Calculated properties

Cu3Ag3In2 (R-3m), -3% biaxial strain in the (10-10) plane by PET-OMat-S (machine-learned potential) -> volume per atom 16 A^3/atom
Si3NbHf2N6 (P3m1, trigonal) by PBEsol+DMFT -> maximum dynamically screened moment of a d shell in the paramagnetic state 0.125 Bohr magnetons, largest instantaneous d-shell magnetic moment 1.619 Bohr magnetons, QP mass enhancement 1.054
VAu2 (Cmcm, orthorhombic), -1.5% biaxial strain parallel to (001) by PET-OMat-S (machine-learned potential) (remark: doubtful) -> E_strained − E_unstrained 7.180 meV/atom, mean biaxial stress (tension positive) -4.832 GPa
C40 tantalum digermanide by r2SCAN+rVV10 -> electronic DOS in a window of about ±0.2 eV centered on the Fermi energy 0.341 states/eV per atom
Cs2HgF6 (Fm-3m, cubic) by PET-MAD-S 1.6 (machine-learned potential) (remark: without LO-TO splitting) -> highest-frequency Γ mode without LO–TO splitting 456 1/cm
ordered Ta0.5Nb0.5 (P4/mmm, tetragonal) by DFT (r2SCAN) -> ρ_calc 12.61 g/cc, average nearest-neighbour interatomic distance 2.861 Å
Cs6BiSbTe6 (R3m, rhombohedral) by DFT (r2SCAN) -> energy at which optical absorption first reaches 10 per micrometre 2.527 eV, reflectivity at 589 nm 22.62 %, optical constant n at 589 nm 2.781, extinction coefficient at 589 nm 0.283, optical constant n at 193 nm 1.277, extinction coefficient at 193 nm 1.534
ordered PbZnS1.5Te0.5 (Amm2, orthorhombic) by HSE12 -> calculated direct gap E_g,dir 2.072 eV
ordered Mg0.4Hg0.4Zn0.2Te (I-4m2, tetragonal), -1% biaxial strain parallel to (001) by DFT (PBEsol) -> volume per atom 33 A^3/atom
LuMgF5 (C2/c) by DFT (r2SCAN) (remark: doubtful) -> directionally averaged hole effective mass (harmonic mean) 4.979 m0
C52H62Si2 (P-1, triclinic), under 3 GPa pressure by r2SCAN+D3(BJ) (remark: without LO-TO splitting) -> highest-frequency Γ mode without LO–TO splitting 3277 1/cm
La2Er2In2O (I4/mmm, tetragonal) by hybrid DFT (HSE06) -> spin polarization near E_F -11.13 %, largest single-site spin moment (m_max) 2.999 Bohr magnetons